First-principles data

Calculations on rubidium potassium selenide (RbKSe) (F-43m) with r2SCAN meta-GGA (remark: doubtful) yield a hole effective mass mh* harmonically averaged over directions of 2.857 m0.

Calculations on Cd1 Pb3 Se2 Te2 (R3m) with DFT (PBEsol) yield a hole effective mass mh* harmonically averaged over directions of 0.267 m0, a VRH shear modulus G of 20.68 GPa, a Young's modulus (Voigt–Reuss–Hill average) of 54.79 GPa, an elastic modulus C11 of 77.27 GPa and an elastic modulus C12 of 38.62 GPa.

With r2SCAN meta-GGA, we obtain for barium lanthanum oxide (Ba2La2O5) (C2/m) a hole effective mass mh* harmonically averaged over directions of 1.285 m0, a VRH shear modulus G of 33.14 GPa, a Young's modulus (Voigt–Reuss–Hill average) of 88.88 GPa, a Poisson's ratio (Voigt–Reuss–Hill average) of 0.341 and a vL (polycrystal) of 4.814 km s⁻¹.

With DFT (PBEsol), we obtain for Cd3Zn3S4Te2 (P3m1) a hole effective mass mh* harmonically averaged over directions of 0.223 m0, a VRH shear modulus G of 21.14 GPa, a Young's modulus (Voigt–Reuss–Hill average) of 56.60 GPa, an elastic modulus C11 of 88.52 GPa and an elastic modulus C12 of 46.42 GPa.

With r2SCAN meta-GGA, we obtain for lead cadmium zinc selenide (PbCd3Zn2Se6) (Cm) (remark: doubtful) a hole effective mass mh* harmonically averaged over directions of 1.207 m0.

With DFT-LDA, we obtain for ordered Mg0.25Cd0.5Hg0.25S0.25Se0.75 (Pm) a hole effective mass mh* harmonically averaged over directions of 0.210 m0, a VRH shear modulus G of 14.09 GPa, a Young's modulus (Voigt–Reuss–Hill average) of 39.29 GPa, a highest zone-center phonon frequency of the computed cell of 335.0 cm-1, a mixing energy relative to Cd3HgSSe3 and Mg3HgSSe3 in the Amm2 structure of -3.027 meV atom⁻¹ and a Poisson's ratio (Voigt–Reuss–Hill average) of 0.395.

With r2SCAN meta-GGA, we obtain for cesium silver antimonide (Cs3Ag3Sb2) (R-3m) a hole effective mass mh* harmonically averaged over directions of 0.752 m0.

With r2SCAN meta-GGA, we obtain for potassium cadmium tin sulfide (K2CdSnS4) (C2) a hole effective mass mh* harmonically averaged over directions of 0.981 m0.